First-principles data

## CuFeBi (P4/nmm), -0.8% axial strain in the [001] direction
DFT (LDA) results
volume per atom: 16.1 Å^3/atom

## CaAl2Te4 (I422)
AM05 results
volume per atom: 31.0 Å^3/atom

## ZrCu4Zn (F-43m)
r2SCAN-L results
volume per atom: 13.8 Å^3/atom

## Ca3Ga4Al2 (C2/m)
DFT-PBEsol results
volume per atom: 21.5 Å^3/atom

## MgGa2Se3Te (P1), P1 atomic arrangement with 50% mixed pairs
hybrid DFT (HSE06) results
volume per atom: 27.4 Å^3/atom

## CoNiAl2 (I4/mmm)
revTPSS results
volume per atom: 11.5 Å^3/atom

## In3Ga2N5 (I-4m2)
DFT-PBEsol results
volume per atom: 13.7 Å^3/atom

## SiSn (P3m1)
PET-MAD-S 1.6 (machine-learned potential) results
volume per atom: 27.4 Å^3/atom